AlGa$_{3}$Sb$_{2}$As$_{2}$ (Amm2) (1/1 SL) was studied in r2SCAN, where its average distance d$_{avg}$ from As to the 4 nearest atoms equals 2.501 Å.